First-principles data

[rev-vdW-DF2] CHCHCCHCH adsorbed on Si-terminated PtSi(011) (axes b < a < c): d_min(C–Si), adsorbate C to surface Si = 1.83 angstrom, d_min(C–Pt), adsorbate C to surface Pt = 2.37 angstrom, C-H bond length of the adsorbed species = 1.10 angstrom, length of the longest C-C bond within the adsorbed species = 1.47 angstrom